β-Ga2O3 (space group C2/m), P on Ga's site, charge +2, at a 4-fold site of Ga, Cs symmetry by PBEsol at r²SCAN's lattice → ⟨d(P–O)⟩ over 4 O neighbors of the defect P 1.568 angstrom
alpha-quartz SiO2 (space group P3_221), Si-site P next to Si-site Sn (P_{Si}–Sn_{Si}), C1-symmetric defect with net charge +1 by DFT (r2SCAN) → ⟨d(P–O)⟩ over 4 O neighbors of the defect P 1.533 angstrom, net spin magnetic moment 0 μ_B